First-principles data

Within GGA-PBE, Pb3Se2Te in C2/c is found to have a minimum first-shell distance around Te of 3.218 angstrom and a longest Te–neighbour distance in the first coordination sphere of 3.269 angstrom.
SnGeSeTe in Pm was studied in rev-vdW-DF2, where its minimum first-shell distance around Te equals 2.752 angstrom and its longest Te–neighbour distance in the first coordination sphere equals 3.514 angstrom.
PtVTe<sub>4</sub> in P2/m, monoclinic was studied in PBE+D3(BJ), where its minimum first-shell distance around Te equals 2.679 angstrom and its longest Te–neighbour distance in the first coordination sphere equals 2.744 angstrom.
Within r²SCAN, Cd4SeTe3 in Cm is found to have a minimum first-shell distance around Te of 2.808 angstrom and a longest Te–neighbour distance in the first coordination sphere of 2.851 angstrom.
Within r²SCAN+D3(BJ), PtNbTe<sub>4</sub> in P2/m, monoclinic is found to have a minimum first-shell distance around Te of 2.692 angstrom and a longest Te–neighbour distance in the first coordination sphere of 2.805 angstrom.
ordered MoS<sub>0.25</sub>Te<sub>1.75</sub> in Cm, monoclinic was studied in rev-vdW-DF2, where its minimum first-shell distance around Te equals 2.719 angstrom and its longest Te–neighbour distance in the first coordination sphere equals 2.754 angstrom.